Computed values

[HISS] β-Si3N4 (#176), bismuth incorporated on the silicon sublattice (BiSi), total magnetic moment 0 μB for q = +1 and 1 μB for q = 0 (remark: one charge is never the lowest (negative U); such barriers missed their lab check, and real ones can be far lower): classical e⁻ capture barrier (CCD curve crossing, q_initial = +1) = 2.36 eV, Marcus-theory energy barrier to electron capture, initial charge +1 = 2.12 eV, classical hole capture barrier at charge 0 from the configuration coordinate diagram = 0.98 eV, Marcus activation energy for hole capture by the defect in charge state 0 = 0.78 eV
[HISS] Si, interstitial technetium (Tc(i)), total magnetic moment 1 μB for q = 0 and 2 μB for q = -1 (remark: such barriers missed their lab check, and real ones can be far lower): classical e⁻ capture barrier (CCD curve crossing, q_initial = 0) = 0.48 eV, Marcus-theory energy barrier to electron capture, initial charge 0 = 0.38 eV
[hybrid DFT (HSE06)] HfO2 (hafnium oxide) (#29), oxygen vacancy (VO), O site type: 4 × Hf at mean 2.18 Å, spin polarization 1 μB at q = -1 and 0 μB at q = -2 (remark: such barriers missed their lab check, and real ones can be far lower): classical e⁻ capture barrier (CCD curve crossing, q_initial = -1) = 0.01 eV, Marcus-theory energy barrier to electron capture, initial charge -1 = 0.01 eV
[DD-r²SCAN] InGaZnO4 (indium gallium zinc oxide) (#10), nitrogen incorporated on the oxygen sublattice (NO), ordered cation arrangement, O site bonded to 2 Ga and 2 Zn at 2.03 Å on average, net magnetization 1 μB (q = 0), 0 μB (q = -1) (remark: such barriers missed their lab check, and real ones can be far lower): classical e⁻ capture barrier (CCD curve crossing, q_initial = 0) = 0.00 eV, Marcus-theory energy barrier to electron capture, initial charge 0 = 0.00 eV, classical hole capture barrier at charge -1 from the configuration coordinate diagram = 1.23 eV, Marcus activation energy for hole capture by the defect in charge state -1 = 0.54 eV
[DD-r²SCAN] m-ZrO2, chromium incorporated on the zirconium sublattice (CrZr), total magnetic moment 1 μB for q = +1 and 2 μB for q = 0 (remark: the host also self-traps holes; such barriers missed their lab check, and real ones can be far lower): classical hole capture barrier at charge 0 from the configuration coordinate diagram = 0.00 eV, Marcus activation energy for hole capture by the defect in charge state 0 = 0.00 eV
[DD-r²SCAN] alpha-quartz SiO2 (P3221), Br on O's site, net spin 1 μB at charge 0 and 0 μB at charge -1 (remark: such barriers missed their lab check, and real ones can be far lower): classical e⁻ capture barrier (CCD curve crossing, q_initial = 0) = 0.34 eV, Marcus-theory energy barrier to electron capture, initial charge 0 = 0.02 eV
[hybrid DFT (HSE06)] 4H-SiC (#186), beryllium incorporated on the carbon sublattice (BeC), at a cubic (k) C lattice site, total spin moment 2 μB in the 0 charge state and 1 μB in the -1 charge state (remark: the same atoms are lower as another defect; the spin is unsure; the carrier changes its orbital on the way; from an extrapolated curve; such barriers missed their lab check, and real ones can be far lower): classical e⁻ capture barrier (CCD curve crossing, q_initial = 0) = 0.61 eV, classical hole capture barrier at charge -1 from the configuration coordinate diagram = 0.97 eV
[DD-r²SCAN] beta-Ga2O3 (C2/m), As on O's site, on the O site with 3 Ga neighbours at a mean 1.91 Å, net spin 1 μB at charge 0 and 0 μB at charge -1 (remark: one charge is never the lowest (negative U); the host also self-traps holes; from an extrapolated curve; such barriers missed their lab check, and real ones can be far lower): classical hole capture barrier at charge -1 from the configuration coordinate diagram = 1.82 eV
[DFT (r2SCAN)] alpha-Al2O3 (#167), palladium incorporated on the aluminum sublattice (PdAl), total magnetic moment 1 μB for q = 0 and 2 μB for q = -1 (remark: the carrier changes its orbital on the way; from an extrapolated curve; such barriers missed their lab check, and real ones can be far lower): classical hole capture barrier at charge -1 from the configuration coordinate diagram = 0.60 eV
[DFT (r2SCAN)] GaN (gallium nitride), interstitial platinum (Pt(i)), total magnetic moment 1 μB for q = +1 and 0 μB for q = 0 (remark: from an extrapolated curve; such barriers missed their lab check, and real ones can be far lower): classical hole capture barrier at charge 0 from the configuration coordinate diagram = 0.02 eV
[DD-r²SCAN] AlN (aluminum nitride), germanium incorporated on the aluminum sublattice (GeAl), total magnetic moment 0 μB for q = +1 and 1 μB for q = 0 (remark: one charge is never the lowest (negative U); from an extrapolated curve; such barriers missed their lab check, and real ones can be far lower): classical e⁻ capture barrier (CCD curve crossing, q_initial = +1) = 0.07 eV, Marcus-theory energy barrier to electron capture, initial charge +1 = 0.08 eV
[DFT (r2SCAN)] diamond (C), lattice vacancy (VC), total magnetic moment 1 μB for q = +1 and 0 μB for q = 0 (remark: the spin is unsure; may be a broken-symmetry spin state; such barriers missed their lab check, and real ones can be far lower): classical hole capture barrier at charge 0 from the configuration coordinate diagram = 0.20 eV, Marcus activation energy for hole capture by the defect in charge state 0 = 0.20 eV
[hybrid DFT (HSE06)] wurtzite ZnO (P63mc), Pd on Zn's site, net spin 3 μB at charge +1 and 2 μB at charge 0 (remark: from an extrapolated curve; such barriers missed their lab check, and real ones can be far lower): classical e⁻ capture barrier (CCD curve crossing, q_initial = +1) = 0.11 eV
[DFT (r2SCAN)] ordered Hf0.5Zr0.5O2 (#7), manganese incorporated on the hafnium sublattice (MnHf), total magnetic moment 3 μB for q = 0 and 4 μB for q = -1 (remark: from an extrapolated curve; such barriers missed their lab check, and real ones can be far lower): classical e⁻ capture barrier (CCD curve crossing, q_initial = 0) = 0.41 eV